VASP (HSE06, coarse mesh) predicts that GaIn3As4 under −1.15% strain has a spontaneous radiative recombination coefficient B of 0.651 10⁻¹⁰ cm³/s, a log10 of the direct eeh Auger coefficient of -28.29 cm⁶/s and a height of the lowest X or L conduction-band minimum of 0.575 eV. golden rule on k·p from HSE with spin-orbit coupling, exact exchange interpolated by composition gives AlIn3Sb4 under −2% strain a spontaneous radiative recombination coefficient B of 2.17 10⁻¹⁰ cm³/s. golden rule on k·p from HSE with spin-orbit coupling, exact exchange interpolated by composition predicts that GaIn3As3P at −1.2% strain has a spontaneous radiative recombination coefficient B of 0.803 10⁻¹⁰ cm³/s. VASP (mBJ) predicts that Ga2AsSb under −1.2% strain has a spontaneous radiative recombination coefficient B of 0.602 10⁻¹⁰ cm³/s, a log10 of the direct eeh Auger coefficient of -31.28 cm⁶/s and a height of the lowest X or L conduction-band minimum of 0.0374 eV.